First-principles data

Crystal  Case  Functional  Remark  Result
freestanding monolayer h-BN  one impact of a neutral 25 eV Kr atom, incident along the normal, on a line that passes 0.71 Å from B at the top and 0.73 Å from N at the top, slab at 0 K, at the moment of the greatest force on the projectile  r²SCAN molecular dynamics  one trajectory, not a mean  force on the bombarding species 19.3 eV/Å; projectile distance to the closest boron atom 1.73 Å; depth of the projectile relative to the highest host atom (positive below, negative above) -1.33 Å; projectile kinetic energy 10.82 eV
monoclinic HfO$_2$($\bar{1}$11) hydroxylated with 2.3 nm⁻² terminal OH and 2.3 nm⁻² bridging OH  one impact of a neutral 25 eV Ar atom, impinging normally, impact parameters 0.89 Å (O, 1.8 Å below the top) and 1.97 Å (O, 1.3 Å below the top), slab 0 K, at the peak-force instant for the projectile  r²SCAN molecular dynamics  one trajectory, not a mean  force on the bombarding species 28.1 eV/Å; projectile distance to the closest hafnium atom 1.84 Å; depth of the projectile relative to the highest host atom (positive below, negative above) 0.90 Å